Compound; Symmetry; Case; Method; Onset energy of strong light absorption (abs. coeff. 10/μm) [eV]; Reflectivity at 589 nm [%]; Index of refraction at 589 nm; Imaginary refractive index (589 nm); Index of refraction at 193 nm; Imaginary refractive index (193 nm); lab value
CuAu-ordered copper indium sulfide; P-4m2; (001) plane strained biaxially by +1.6%; PBE0; 2.442; 22.43; 2.746; 0.355; 2.405; 1.525; unstrained CuInS2 (chalcopyrite, I-42d): refractive index 2.6
Mg2SiO4; P-3m1; -0.75% uniaxial strain along [1-100]; PBEsol; 5.925; 7.282; 1.739; 0.000; 2.002; 0.194; unstrained Mg2SiO4 (olivine): refractive index 1.651 (at 589 nm, mean index)